Calculated properties

Cl segregated at the Σ5 (310)[001] symmetric tilt grain boundary in fcc Rh, substituting for Rh 1.5 Å from the boundary plane, one solute atom per 0.91 nm²; DFT-r2SCAN (remark: this method missed its lab check; the solute relaxes over 1 Å off that site); segregation energy relative to a substitutional site in bulk Rh (negative = favorable segregation) -1.44 eV